Computed values

ordered WS₀.₂₅Se₁.₇₅ [P3m1], +2.4% (0001) biaxial strain; rev-vdW-DF2; strain normal to the (0001) plane: -1.049 %
Cr2Fe6P3 [Pmmn]; DFT (PBE); volume: 11.2 Å³ per atom
NbCr₂RuCN [Pm]; DFT (PBE); shortest distance from Cr to its first shell of neighbours: 1.824 Å; longest distance from Cr to its first shell of neighbours: 1.985 Å
Ni5Ge3 [C2/c], -3% biaxial strain in the (100) plane, other dimensions held; optB86b-vdW; density of states within about 0.4 eV of the Fermi level: 0.496 states/eV per atom
lanthanum cobalt oxide LaCo₇O₁₂ [Im3̄]; PBE+U; formation energy: -1.60 eV per atom
FeSi-type RhSi; DFT (LDA) (remark: without LO-TO splitting); highest zone-center phonon frequency: 374 cm⁻¹
intermetallic Al₂Pb [I4/mmm]; DFT (PBE); volume: 22.6 Å³ per atom
WMoN2 [P3m1], +3% biaxial strain in the (0001) plane, other dimensions held; rSCAN; calculated band gap: 0.00 eV
ordered Hf₀.₅Zr₀.₅O₂ [Cmmm]; DFT (PBEsol); formation energy: -3.56 eV per atom
ordered Sc₀.₅Ga₀.₅N [Pna2₁]; GLLB-SC; mean electron effective mass: 0.49 electron masses
W2Al3 [Fmmm]; PET-OMAD-S (machine-learned potential); formation energy: 0.04 eV per atom
spinel CuGa2O4 [Fd-3m]; MS2 (remark: not the ground state); net magnetic moment: 0.00 μB per atom
2H-Ge, at a pressure of 3 GPa; GFN1-xTB (tight binding); lowest optical phonon at the zone centre (negative if imaginary): 44.07 cm⁻¹
SnSiGe2 [R3m], +1% biaxial strain in the (10-10) plane; DFT (PBEsol); volume: 25.2 Å³ per atom
intermetallic Fe₃PtNi₃ [R3m]; EAM (force field) (remark: without LO-TO splitting); highest zone-center phonon frequency: 289 cm⁻¹
ScAl₄BN₆ [P3m1]; SevenNet-0 (machine-learned potential) (remark: without LO-TO splitting); highest zone-center phonon frequency: 1244 cm⁻¹
tungsten oxide WO₃ [P2₁/c]; DFT (PBEsol); mean electron effective mass: 0.46 electron masses
Ge9Si [I-4m2]; Tersoff (force field); bulk modulus: 78 GPa
B₂AlP₂As [P3m1]; GW (G0W0@PBE); calculated band gap: 1.35 eV
Ruddlesden-Popper Sr₂SnO₄ [I4/mmm], +1.6% (110) biaxial strain; DFT (r2SCAN); lattice constant a: 4.071 Å; lattice constant c: 12.86 Å; density: 5.580 g/cm³; mean distance to the nearest neighbour: 2.171 Å; shortest distance from Sn to its first shell of neighbours: 2.036 Å; longest distance from Sn to its first shell of neighbours: 2.086 Å [observed: unstrained Sr2SnO4 (K2MgF4 type, I4/mmm): a = 4.037, c = 12.53 Å]
MgCdHf2O6 [R3], +3.38% shear strain between [0001] and [11-20]; DFT (PBE); calculated band gap: 3.46 eV
cadmium tin bromide CdSnBr₆, 2D form, with the lattice vectors of ZnSnBr₆; LDA+U; ionization potential: 6.98 eV
ordered GeS₀.₅Te₀.₅ [Cm], +2.4% uniaxial deformation along [100], cell otherwise fixed; DFT (PBE) (remark: doubtful: the result may have an error that comes from the set-up or the analysis); longest distance from Ge to its first shell of neighbours: 3.320 Å
cubic Ag2O [Pn-3m]; DFT (PBE) (remark: doubtful: so small a gap may close between the k-points); calculated band gap: 0.05 eV [observed: band gap 1.4 eV]